DFT results

Formula & System & Method & Remark & Result \\
\hline
Ta$_{2}$C(10$\bar{1}$0) [P$\bar{3}$m1] contact on B$_{4}$C(010) [Cm] & - & r²SCAN+rVV10 with HSE06 band edges & this method failed a lab check: a barrier's change between two metals on one substrate & Schottky barrier to the conduction band 2.13 eV; Schottky barrier to the valence band 1.65 eV \\
P_Si substitutional impurity at the ZrSi$_{2}$(010)∥Si(001) interface & 1.69×10¹⁴ per cm² & hybrid DFT (HSE06) & the contact is strongly strained; an idealized interface; the same calculation in r2SCAN failed its lab check & energy of the substitutional solute deep inside the Si region, relative to the primary interface site 0.71 eV; dopant energy on the Si lattice site in the third Si atomic layer from the interface, relative to the primary interface site 0.42 eV; ΔE vs. main interface site (Si site, atomic layer 1 of Si) 0.03 eV; E(Si site, ZrSi$_{2}$ atomic layer 3) − E(main interface site) 0.00 eV; ΔE (substituting for Si in bulk ZrSi$_{2}$, relative to the main interface site) 0.00 eV \\
Mo$_{2}$N(001) [I4$_{1}$/amd] deposited on CdS(100) [F$\bar{4}$3m] & - & r²SCAN+rVV10 & this method failed a lab check: work of separation & ideal work of separation 2.03 J/m² \\
HfSi(110) [Pnma] deposited on ScNbO$_{4}$(110) [P2/c] & - & r²SCAN+rVV10 & - & shortest distance across the interface 2.03 Å; interface dipole Δ 0.56 eV \\
SnO$_{2}$(100) [P4$_{2}$/mnm]/HfSe$_{2}$(0001) [P$\bar{3}$m1] & - & r²SCAN+rVV10 with HSE06 band edges & - & valence band offset ΔE$_{v}$ (positive if lower in HfSe$_{2}$) -2.70 eV; conduction band offset ΔE$_{c}$ (positive if lower in HfSe$_{2}$) -0.85 eV \\
CaSO$_{4}$(010) [Cmcm] deposited on BaBr$_{2}$(100) [Pnma] & - & r²SCAN+rVV10 & - & ideal work of separation 0.54 J/m²; shortest distance across the interface 2.78 Å; interface dipole Δ -0.70 eV \\
In incorporated on Ge or Si sites at the boundary between the Si$_{0.5}$Ge$_{0.5}$ layer and the underlying Si(001) & 1.69×10¹⁴ per cm² & hybrid DFT (HSE06) & the alloy is an ordered stand-in & solute segregation energy ΔE$_{seg}$ referenced to a bulk-like site in Si -0.32 eV; E$_{seg}$ (relative to bulk Si$_{0.5}$Ge$_{0.5}$) 0.06 eV; energy to move the dopant from the silicon interior to the Si$_{0.5}$Ge$_{0.5}$ interior -0.38 eV \\
interface between Y$_{3}$Hf and a-Al$_{2}$O$_{3}$ & - & DFT (r2SCAN) & a learned potential made the glass; this method failed a lab check: effective work function on HfO₂ & WF_eff 3.376 eV \\
Mo(110) on YF3(111) (β-YF3 structure) & - & r²SCAN+rVV10 & this method failed a lab check: a work of adhesion's change between two substrates & ideal work of separation 0.85 J/m²; work of adhesion (limited to the metal's work of cohesion) 0.85 J/m²; wetting angle 138 degrees \\
WC on In2AsP(001) & - & DFT (r2SCAN) & - & interfacial energy γ 2.06 J/m² \\
YSi/β-Ga$_{2}$O$_{3}$(100) interface & - & r²SCAN with HSE06 band edges & this method failed its lab check & Schottky barrier to the conduction band 0.14 eV; Schottky barrier to the valence band 4.05 eV \\
Fm-3m ZrN(100) on Pbcn AlTaO4(010) & - & r²SCAN+rVV10 with HSE06 band edges & this method failed a lab check: a barrier's change between two metals on one substrate & Schottky barrier to the conduction band 0.26 eV; Schottky barrier to the valence band 4.72 eV \\